Simulation summary

NiRu<sub>3</sub> (P-6m2, #187), +3% equibiaxial strain in (0001), other strain components zero / PBE / average distance from each atom to its closest neighbor: 2.635 Å / d<sub>min</sub>(Ni–first shell): 2.631 Å / maximum first-shell bond length around nickel: 2.778 Å
NiSe (Cmcm, #63), at the lattice parameters of VSe / PBEsol / average distance from each atom to its closest neighbor: 2.478 Å / average distance from the Ni site to its 6 nearest neighbors: 2.561 Å
BaCoSO (Cmcm), +2% biaxial strain in the (100) plane, other dimensions held / PBE / average distance from each atom to its closest neighbor: 2.288 Å / d<sub>min</sub>(Ba–first shell): 2.962 Å / maximum first-shell bond length around barium: 3.330 Å
InS, sheet, +0.75% uniaxial strain in its plane, at right angles to a shortest lattice vector / PBEsol / average distance from each atom to its closest neighbor: 2.515 Å / out-of-plane distance between the outermost atoms: 5.144 Å / d<sub>min</sub>(In–first shell): 2.515 Å / maximum first-shell bond length around indium: 2.770 Å / transverse in-plane strain ε<sub>trans</sub>: -0.219 %
PtCdF<sub>6</sub> (R-3, #148), at the lattice parameters of NiPtF<sub>6</sub> / PBEsol / average distance from each atom to its closest neighbor: 1.954 Å / average distance from the Cd site to its 6 nearest neighbors: 2.185 Å
Al2PAs (R3m), -1.5% uniaxial strain along [1-100], other dimensions held / PBEsol / average distance from each atom to its closest neighbor: 2.380 Å / d<sub>min</sub>(P–first shell): 2.364 Å / maximum first-shell bond length around phosphorus: 2.385 Å
Ge<sub>2</sub>S<sub>3</sub>Se (P3m1, #156), at the lattice parameters of Sn<sub>2</sub>S<sub>3</sub>Se / PBE+D3(BJ) / average distance from each atom to its closest neighbor: 2.536 Å / average distance from the Ge site to its 6 nearest neighbors: 2.543 Å
Ge<sub>2</sub>Al<sub>2</sub>Te<sub>5</sub> (P-3m1, #164), at the lattice parameters of Ge<sub>2</sub>Ga<sub>2</sub>Te<sub>5</sub> / rVV10 / average distance from each atom to its closest neighbor: 2.907 Å / average distance from the Al site to its 3 nearest neighbors: 2.771 Å
InGaAsBi (Pmm2, #25), at the lattice parameters of InGaAsSb / PBE / average distance from each atom to its closest neighbor: 2.614 Å / average distance from the Bi site to its 4 nearest neighbors: 2.780 Å
Ga<sub>2</sub>TeSe (P-6m2, #187), +1.6% [1-100] uniaxial strain, lateral dimensions fixed / PBE+D3(BJ) / average distance from each atom to its closest neighbor: 2.518 Å / d<sub>min</sub>(Te–first shell): 2.647 Å / maximum first-shell bond length around tellurium: 2.653 Å
CrTiO<sub>3</sub> (R32, #155), +3% equibiaxial strain in (0001), other strain components zero / PBE / average distance from each atom to its closest neighbor: 2.040 Å / d<sub>min</sub>(Cr–first shell): 2.028 Å / maximum first-shell bond length around chromium: 2.067 Å
GaS, sheet, +4.8% biaxial strain in its plane / PBE / average distance from each atom to its closest neighbor: 2.424 Å / out-of-plane distance between the outermost atoms: 4.501 Å / d<sub>min</sub>(S–first shell): 2.424 Å / maximum first-shell bond length around sulfur: 2.424 Å
Bi<sub>3</sub>Ni<sub>2</sub> (P-3m1, #164), at the lattice parameters of Ni<sub>2</sub>In<sub>3</sub> / PBE / average distance from each atom to its closest neighbor: 2.648 Å / average first-shell bond length around the Bi site: 2.883 Å
InSbSeTe<sub>2</sub>, ultrathin sheet, +6% in-plane biaxial strain / PBE / average distance from each atom to its closest neighbor: 2.983 Å / out-of-plane distance between the outermost atoms: 6.507 Å / d<sub>min</sub>(Se–first shell): 2.897 Å / maximum first-shell bond length around selenium: 2.897 Å
Mo<sub>3</sub>NbC<sub>2</sub>N<sub>2</sub> (Pm, #6), -2.4% equibiaxial strain in (010), other strain components zero / r2SCAN / average distance from each atom to its closest neighbor: 2.150 Å / d<sub>min</sub>(Nb–first shell): 2.168 Å / maximum first-shell bond length around niobium: 2.196 Å
Na2LaYO4 (C2/m), -3% uniaxial strain along [100], other dimensions held / r2SCAN / average distance from each atom to its closest neighbor: 2.346 Å / d<sub>min</sub>(La–first shell): 2.405 Å / maximum first-shell bond length around lanthanum: 2.433 Å
TaSe<sub>2</sub>, ultrathin sheet, +1% in-plane biaxial strain / PBEsol / average distance from each atom to its closest neighbor: 2.595 Å / out-of-plane distance between the outermost atoms: 3.319 Å / d<sub>min</sub>(Se–first shell): 2.595 Å / maximum first-shell bond length around selenium: 2.595 Å
Cu2YGaS4 (I-4), on the lattice of Cu2InGaS4 / PBEsol / average distance from each atom to its closest neighbor: 2.300 Å / average distance from the Y site to its 4 nearest neighbors: 2.561 Å
BeFe<sub>2</sub>V (Fm-3m, #225), at the lattice parameters of VFe<sub>2</sub>Al / PBEsol / average distance from each atom to its closest neighbor: 2.442 Å / average distance from the Be site to its 8 nearest neighbors: 2.442 Å
Sc<sub>2</sub>SnSe<sub>4</sub>, ultrathin sheet / rev-vdW-DF2 / average distance from each atom to its closest neighbor: 2.678 Å / out-of-plane distance between the outermost atoms: 10.88 Å / a-axis lattice constant: 3.859 Å / average distance from the Sc site to its 6 nearest neighbors: 2.727 Å
BaTe3 (P-421m), +2.4% uniaxial strain along [100], other dimensions held / PBEsol / average distance from each atom to its closest neighbor: 3.149 Å
Y2PICl2 (Pmmm), on the lattice of Y2PBrCl2 / PBEsol / average distance from each atom to its closest neighbor: 2.708 Å / average distance from the I site to its 2 nearest neighbors: 2.694 Å
HfZrNbSe6, sheet / PBE / average distance from each atom to its closest neighbor: 2.647 Å / out-of-plane distance between the outermost atoms: 3.234 Å / a-axis lattice constant: 6.369 Å / average distance from the Nb site to its 6 nearest neighbors: 2.636 Å
Ti<sub>2</sub>STe<sub>2</sub>Se, ultrathin sheet, +0.5% in-plane biaxial strain / LDA / average distance from each atom to its closest neighbor: 2.530 Å / out-of-plane distance between the outermost atoms: 3.675 Å / d<sub>min</sub>(Ti–first shell): 2.388 Å / maximum first-shell bond length around titanium: 2.745 Å